Me-amd adsorbed on Ru(10-15) precovered with 23.6 B per nm², 1.35 nm² cell, Me-amd: N,N'-dimethylacetamidinate; RPBE//rev-vdW-DF2 (remark: the same calculation in rev-vdW-DF2 missed its lab check on clean surfaces; the surface itself rearranges; the layer rearranges into a higher form than its reference, and a lower one may exist; the search may have missed a lower arrangement of the layer); formation energy referenced to gas-phase CH4, NH3 and H2: 2.99 eV; E_ads − E_ads(clean surface), positive if weaker: -1.04 eV
COH adsorbed on the Ir(100) surface; rev-vdW-DF2 (remark: this method missed its lab check); formation energy referenced to gas-phase CH4, H2O and H2: 0.71 eV
interstitial Cu near the a-Al2O3/a-InGa3Zn2O8 interface, 1.0 Å into the amorphous InGa3Zn2O8 from interface 2, bonded to 4 O at charge +3, bonded to 2 O at charge +1, Fermi level at the VBM of amorphous InGa3Zn2O8, against fcc Cu; HISS (remark: one site in one model; includes a wider rearrangement of the stack; the defect moves or rebonds away from this site; not converged with the cell's size; a hybrid's energy for a metal is a doubtful reference; not checked against measurements); ΔE_f, charge state +3: -6.15 eV; ΔE_f, charge state +2: -5.66 eV
O vacancy in amorphous In-Ga-Sn-Zn oxide (In:Ga:Sn:Zn = 2:1:1:2), mean over sites, Fermi level at the conduction band minimum, against ½O2; HSE06 (relaxed in HSE06) (remark: a learned potential made the glass; not checked against measurements; some of its traps are shallow in r2SCAN, and may ionise in a larger cell); ΔE_f (charge 0): 3.47 eV
CH3C(CH2)N on Si-precovered (16.1 nm⁻²), Si-terminated CoSi2(111), 1.12 nm² cell; RPBE//rev-vdW-DF2 (remark: the same calculation in rev-vdW-DF2 missed its lab check on clean surfaces); formation energy referenced to gas-phase CH4, NH3 and H2: 3.61 eV; E_ads − E_ads(clean surface), positive if weaker: 0.18 eV
CO-precovered Mo(110) (12.5 CO per nm²) with adsorbed NH2NH, 1.12 nm² cell; rev-vdW-DF2 (remark: this method missed its lab check on clean surfaces); formation energy relative to NH3(g) and H2(g): 0.09 eV; E_ads − E_ads(clean surface), positive if weaker: 0.47 eV
AlH3Br adsorbate on D0₂₃-type ZrAl3(110), Al termination; optB88-vdW//rev-vdW-DF2 (remark: the same calculation in rev-vdW-DF2 missed its lab check; some starts fell apart, so it may be short-lived); E_form (ref. Al(s), HBr(g), H2(g)): -2.53 eV
Co(CH3N(CH2)CH2CH2N(CH3)CH3) adsorbed on Al/Co-terminated CoAl(110) precovered with 4.4 AlCl per nm², 0.91 nm² cell; RPBE//rev-vdW-DF2 (remark: the same calculation in rev-vdW-DF2 missed its lab check on clean surfaces); ΔE_form (ref. Co(s), CH4(g), NH3(g), H2(g)): 8.75 eV; E_ads − E_ads(clean surface), positive if weaker: 0.81 eV
atomic O adsorbed on Al/Rh-terminated RhAl(110) precovered with 5.9 O per nm², 1.01 nm² cell; RPBE//rev-vdW-DF2 (remark: the same calculation in rev-vdW-DF2 missed its lab check on clean surfaces); formation energy relative to H2O(g) and H2(g): -0.10 eV; E_ads − E_ads(clean surface), positive if weaker: 0.03 eV
CH3CH2C adsorbed on Al-terminated Ni2Al3(10-11); optB88-vdW//rev-vdW-DF2 (remark: the same calculation in rev-vdW-DF2 missed its lab check); formation energy relative to CH4(g) and H2(g): 1.39 eV
CH2CH on Al/Cu-terminated θ-CuAl2(101); rev-vdW-DF2 (remark: this method missed its lab check); formation energy relative to CH4(g) and H2(g): 2.05 eV
PF3-precovered Rh(111) (3.0 PF3 per nm²) with adsorbed CH2OH, 1.01 nm² cell; rev-vdW-DF2 (remark: this method missed its lab check on clean surfaces); formation energy referenced to gas-phase CH4, H2O and H2: 0.80 eV; E_ads − E_ads(clean surface), positive if weaker: -0.11 eV
interstitial O near the interface of Al2O3 on cation-terminated In0.5Ga0.5As(001), 9.0 Å into the In0.5Ga0.5As from interface 2, the lower cation-terminated (001) face of In0.5Ga0.5As against Al2O3, bonded to 1 As + 1 Ga at charge 0, bonded to 2 Ga + 2 In at charge -2, Fermi level at the VBM of In0.5Ga0.5As, against O2 molecules; HSE (remark: one site in one model; not checked against measurements); ΔE_f, charge state 0: -1.04 eV
atomic Ni adsorbed on Si-terminated NiSi2(111) precovered with 15.6 Si per nm², 1.15 nm² cell; optB88-vdW//rev-vdW-DF2 (remark: the same calculation in rev-vdW-DF2 missed its lab check on clean surfaces); formation energy referenced to solid Ni: 0.01 eV; E_ads − E_ads(clean surface), positive if weaker: 0.24 eV
F on O's site in amorphous In-Ga-Zn oxide (In:Ga:Zn = 1:3:6), at an O site originally bonded to Ga at 1.93 Å, Zn at 1.96 Å, Zn at 1.99 Å, Zn at 2.05 Å, Fermi level at the conduction band minimum, against ½F2 and ½O2; HISS (remark: a learned potential made the glass; not checked against measurements; one site in one model; includes a lasting rearrangement of the glass); ΔE_f (charge +1): -0.26 eV
Cl_O in low-density a-InGaZnO4 (5.24 g/cm³), at an O site originally bonded to Ga at 1.86 Å, Ga at 1.90 Å, Zn at 2.03 Å, Zn at 2.27 Å, Fermi level at the conduction band minimum, against ½Cl2 and ½O2; r²SCAN (remark: a learned potential made the glass; not checked against measurements; one site in one model; it settled at another place or with other bonds; includes a lasting rearrangement of the glass); ΔE_f (charge +1): 1.35 eV